F6 Mg1 V1 (space group P4/mmm), P4/mmm ordering, 67% unlike pairs
functional: LDA
total magnetic moment per atom: 0.1 μB/atom

Ga1 Mg5 Mn2 (space group Pbam)
functional: r2SCAN+rVV10
total magnetic moment per atom: 0.9 μB/atom

Co2 Hf2 In1 Ir2 Pb1 (space group P-4m2)
functional: PBEsol
total magnetic moment per atom: 0.4 μB/atom

Er2TeS (space group R-3m)
functional: PBEsol
total magnetic moment per atom: 1.1 μB/atom

C26H12Br4FeO2S12 (space group C2/c), biaxial ε_∥ = +1%, (001) plane
functional: rVV10
total magnetic moment per atom: 0.1 μB/atom

Mn4 Ni3 Pd2 Pt1 (space group P4mm)
functional: r2SCAN
total magnetic moment per atom: 1.9 μB/atom

Co1 Cu1 Ru2 (space group P4/mmm)
functional: r2SCAN+SOC
total magnetic moment per atom: 0.7 μB/atom

Ge1 Mn3 Sn2 (space group P6/mmm), ferromagnetic order
functional: TPSS
total magnetic moment per atom: 1.1 μB/atom

Ag3 Co2 In1 Ru4 (space group Amm2)
functional: r2SCAN+rVV10
total magnetic moment per atom: 1.0 μB/atom

CoPt4 (space group I4/mmm), +1.6% biaxial strain in the (001) plane
functional: PBEsol
total magnetic moment per atom: 0.6 μB/atom

Mn3 Si1 (space group Pm-3n)
functional: HISS
total magnetic moment per atom: 3.1 μB/atom

IrCo (space group Pm-3m)
functional: r2SCAN+SOC
remark: not the ground state
total magnetic moment per atom: 1.6 μB/atom

Co1 Ni5 Pt2 (space group I4/mmm), [001] axis strained uniaxially by +1.5%
functional: r2SCAN
total magnetic moment per atom: 0.8 μB/atom

Co1 Ge1 La1 (space group P4/nmm), spins antiparallel between neighbouring (001) planes
functional: HISS
total magnetic moment per atom: 0.0 μB/atom

Ge1 O6 Sr2 V1 (space group Fm-3m), sheared by +2.25% between the [001] and [110] axes
functional: MVS
total magnetic moment per atom: 0.1 μB/atom

Cd1 Mn2 Ti1 (space group P4/mmm)
functional: rSCAN
remark: doubtful
total magnetic moment per atom: 1.0 μB/atom